Simulation summary

[HSE06] CdZnS2 (Cm, No. 8), neutral vacancy on the cadmium sublattice (site 2 of 2), 32 atoms per supercell: calculated widest gap in the density of states around EF = 2.212 eV, calculated E_LUMO − E_HOMO = 0.000 eV
[PET-MAD-S 1.6 (machine-learned potential)] Ca8BiSb5 (I-4, No. 82), neutral antisite bismuth on the calcium sublattice (site 2 of 2), pure-element reservoirs, 28-atom supercell: E_f = 1.95 eV
[r²SCAN] Rb4Mg4Bi3As (I4mm): calculated electronic band gap = 0.94 eV
[MS0] Y2N (R-3m, No. 166), (10-11) surface, slab thickness = 8.9 Å: density of states within about 0.2 eV of the Fermi energy = 0.871 states/eV per atom
[r²SCAN] Cd4Zn4S3Se5 (P3m1, No. 156), copper substitutional on zinc (site 2 of 4), substituted fraction x = 1/12 (remark: doubtful: the moment doesn't fit the electron count, so bands are partly filled on this k-mesh): total magnetization of the cell = 0.720 μB, maximum local spin moment = 0.239 μB
[HISS] delafossite copper aluminum oxide (R-3m, No. 166), cobalt substitutional on aluminum, substituted fraction x = 1/16: calculated widest gap in the density of states around EF = 3.701 eV, calculated E_LUMO − E_HOMO = 3.701 eV
[PET-OMat-S (machine-learned potential)] BaSrCo3O5 (Imm2, No. 44): bulk modulus = 105 GPa
[r²SCAN] Cd4ZnO5 (R3m, No. 160): G_VRH = 17.21 GPa, Hill Young's modulus EH = 49.10 GPa, elastic stiffness c11 = 136.2 GPa, elastic stiffness c12 = 89.94 GPa, elastic stiffness c13 = 93.52 GPa, elastic stiffness c33 = 184.1 GPa
[r²SCAN] La3GaO (C2/m, No. 12), (1 1 0) surface, slab thickness = 12.4 Å: density of states within about 0.2 eV of the Fermi energy = 0.823 states/eV per atom
[HISS] V5Al4 (I4/mmm, No. 139), (1 1 0) surface, slab thickness = 18.4 Å: work function φ = 4.70 eV
[HSE06] RhPd3Ge4 (Pm, No. 6), neutral vacancy on the palladium sublattice (site 3 of 3), pure-element reservoirs, 32-atom supercell (remark: doubtful: it includes the strain energy of another functional's geometry): E_f = 2.24 eV
[r²SCAN] In4P2AsSb (P3m1), (11-20) surface, 8.6 Å film: specific surface energy = 0.45 J/m2